Calculated properties

| Crystal | Space group | Method | Result |
|---|---|---|---|
| SrAl2O4 | #178 | r2SCAN shifted to the HSE06 gap | optical absorption edge at 1 μm⁻¹ (direct transitions only) 6.43 eV; calculated E_onset − E_g 0.76 eV; optical absorption edge at 10 μm⁻¹ (direct transitions only) 7.08 eV; direct absorption coefficient at 589 nm 0.00 per μm; ideal solar cell efficiency for a 0.5 μm thick absorber with direct absorption only 0.0 % |
| Rb4SrU3O12 | Im-3m | r2SCAN | formation enthalpy -3.0 eV per atom |
| CaTi2Pd9 | #123 | r2SCAN | Ca 3d contribution to N(E_F) in states per eV per Ca atom 0.22; Ti 3d contribution to N(E_F) in states per eV per Ti atom 0.66; Pd 4d contribution to N(E_F) in states per eV per Pd atom 0.29 |
| Ba2Zn2Ga2Cr7Sn2O22 | #164 | r2SCAN+U | DOS at the Fermi level 0.23 per eV per atom |
| MgZnMnSiO6 | Cmce | r2SCAN+U | EFG tensor eigenvalue V_zz for Mg -1.58 ×10²¹ V/m²; η_Q(Mg) 0.61; magnitude of e²qQ/h at the Mg site 7.59 MHz; max. NQR freq. (Mg) 2.14 MHz; EFG tensor eigenvalue V_zz for Zn 3.53 ×10²¹ V/m²; η_Q(Zn) 0.25 |
| Mg2MnTaO6 | #1 | r2SCAN+U shifted to the HSE06 gap | refractive index in the long-wavelength limit 2.05; optical permittivity ε_opt 4.19; n at 589 nm 2.12; zero-frequency electronic birefringence Δn(0) 0.142; 589 nm birefringence 0.173; optical absorption edge at 1 μm⁻¹ (direct transitions only) 2.90 eV |
| La2MnSnO6 | #148 | r2SCAN+U | hole effective mass m_h* in the (001) plane 1.5 m_e; c-axis hole effective mass 1.4 m_e |
| C10H12La2O16 | #14 | r2SCAN+rVV10 | EFG tensor eigenvalue V_zz for La 9.16 ×10²¹ V/m²; η_Q(La) 0.78; magnitude of e²qQ/h at the La site 45.6 MHz; max. NQR freq. (La) 9.15 MHz |
| KSrScBr6 | P-31c | r2SCAN + SOC | valence-band spin splitting 0.00 meV; α (VB spin splitting) 0.00 eV Å; spin-splitting energy ΔE (CB) 0.00 meV; spin-splitting coefficient α for conduction electrons 0.00 eV Å |
| PdSi3P4 | #121 | r2SCAN | volume 18 Å³ per atom |
| BiSbF8 | P21/m | r2SCAN+rVV10 | magnitude of e²qQ/h at the Sb site 50.9 MHz; max. NQR freq. (Sb) 15.0 MHz |
| Zr4Co2AsP | #6 | r2SCAN | ρλ along the worst axis 31.0 ×10⁻¹⁶ Ω m² |